RPBE//rev-vdW-DF2 predicts that the reaction RuF2* + H* → RuF* + HF* on Ru(0001) (remark: a lower path, on which other bonds change too, may exist) has an Ea relative to separately adsorbed reactants of 1.08 eV. r²SCAN+rVV10//rev-vdW-DF2 gives the reaction Mo(EtCp)2* + H* → Mo(EtCp)* + EtCpH* on Mo(110) (EtCpH: 1-ethylcyclopentadiene) (remark: the same calculation in rev-vdW-DF2 missed its lab check; the saddle is only one stage's, and another may be higher; DFT didn't follow the whole path) an Ea relative to separately adsorbed reactants of 1.92 eV.